DFT results

an adatom of Mo on free-standing monolayer 2H-WSe2 was studied in HSE06 (remark: the same atoms are lower as another defect; such sites, shapes and spins missed their lab check), where its total spin moment, charge state +1 equals 5 μB, its separation between the Mo atom and its closest neighbour, Se, for q = +1 equals 2.70 Å, its height of the Mo atom above the outermost atomic plane (q = +1) equals 1.87 Å, its Bader partial charge on the Mo atom, cell charge +1 equals 0.75 e, its total spin moment, charge state 0 equals 6 μB and its separation between the Mo atom and its closest neighbour, Se, for q = 0 equals 2.96 Å.
Within HSE06, interstitial N in β-Ga2O3 (space group C2/m) (charge +1, spin 1, about Cs symmetry, nucleus: Ga with 5 O at 1.91 to 2.09 Å and 1 N at 2.04 Å, 2.04 Å from the atom with the most spin, mean of 2 alike) (remark: the isotropic part lacks core polarization) is found to have an isotropic hyperfine parameter a(⁶⁹Ga) of 70.3 MHz and a b(⁶⁹Ga) (axial hf term, A∥ = a + 2b) of 9.94 MHz.
Within DD-RSH-CAM, In<sub>Al</sub> in Al<sub>7</sub>BN<sub>8</sub> (space group Cm) (atomically ordered alloy, substitution at the 4b Wyckoff site, 4 neighbouring N atoms, average site–N distance 1.90 Å) (remark: a charge may not be stable) is found to have a (4+/3+) CTL above the VBM of 0.12 eV and a (4+/3+) CTL below the CBM of 5.80 eV.
the isolated neutral H–Hf diatomic system (minimum-energy electronic state among those found) was studied in scalar-relativistic r²SCAN, where its HOMO energy at 1.3 Å equals -3.35 eV and its HOMO energy at 1.4 Å equals -3.39 eV.
An O atom (bonded to 1 In and 2 Zn at 1.84 to 2.09 Å) in non-crystalline In–Ga–Zn oxide with [In]:[Ga]:[Zn] = 2:1:3 (pristine, quenched model 2) was studied in r²SCAN with semicore states (remark: such values missed their lab check; a learned potential made the glass), where its nuclear quadrupole coupling constant C_Q of ¹⁷O equals 5.56 MHz.
Within DD-PBE0 on HSE06 geometries, V<sub>N</sub> in disilicon dinitride oxide (space group Cmc2<sub>1</sub>) (charge 0, spin 1/2, about C1 symmetry, nucleus: Si with 1 O at 1.62 Å and 3 N at 1.72 to 1.73 Å, 3.04 Å from the atom with the most spin) (remark: a lower, rearranged state exists; the state is in doubt; the isotropic part lacks core polarization) is found to have an isotropic hyperfine interaction with the ²⁹Si nucleus of -26.6 MHz and a ²⁹Si dipolar hyperfine coupling T (A∥ = a<sub>iso</sub> + 2T) of -1.83 MHz.
sp²-bonded amorphous BN (cell size: 132 atoms, number of cells: 5) was studied in r²SCAN+rVV10 (remark: the glass is a bond-switching model), where its density equals 2.12 g/cm³.
one Au atom on free-standing graphene with a divacancy whose 4 rim atoms are replaced by O was studied in r²SCAN+rVV10 (remark: not checked against measurements), where its penetration barrier through the sheet from the landing site equals 2.44 eV.
atomic H adsorbed on a free monolayer of MoS2 (coverage 0.72 per nm²) was studied in HSE06-D3//r²SCAN+rVV10 (remark: not checked against measurements), where its adsorption energy (negative if bound) equals -0.76 eV and its adsorption energy relative to ½ H<sub>2</sub> equals 1.51 eV.
A Zn atom (bonded to 5 O; 1.99 Å from the defect) at an O vacancy (charge +2; the missing O was bonded to 1 In and 3 Zn; nearest metals Zn at 2.0 Å, Zn at 2.1 Å, In at 2.3 Å, Zn at 2.6 Å and In at 3.2 Å) in a-InGaZnO<sub>4</sub> was studied in r2SCAN (remark: not checked against measurements; a learned potential made the glass; without the cell's charged background, about 0.2 eV higher per unit of positive charge; with the core hole its sign may differ), where its Zn 1s binding energy shift in the initial-state approximation, relative to the Zn mean in the pristine film equals 0.26 eV and its Zn 1s BE shift (initial state only, same atom, defective minus pristine) equals 0.70 eV.
Within harmonic transition-state theory on RPBE//rev-vdW-DF2, the elementary step Mo(NH<sub>3</sub>)(CO)* → Mo(NH<sub>2</sub>)(CO)* + H* on β-Mo<sub>2</sub>N(001) (Mo/N termination) is found to have a base-10 logarithm of the forward reaction rate constant in s⁻¹ at 200 °C of 0.0, a base-10 logarithm of the forward reaction rate constant in s⁻¹ at 300 °C of 2.0, a base-10 logarithm of the forward reaction rate constant in s⁻¹ at 400 °C of 3.5 and a log10(k<sub>rev</sub>/s⁻¹) at 300 °C, per site at unit coverages of -2.4.
the aqueous equilibrium [Sc(NH3)(H2O)7]³⁺ ⇌ [Sc(NH3)(OH)(H2O)4]²⁺ + 2 H2O + H⁺ was studied in r²SCAN-D4/SMD//B3LYP-D4 with no outer waters and a literature proton hydration energy (remark: the same calculation in ωB97M-V/SMD missed its lab check; the method's mean absolute error on like measurements is 4.0 log units), where its dissociation constant (pKa, 25 °C) equals -2.5.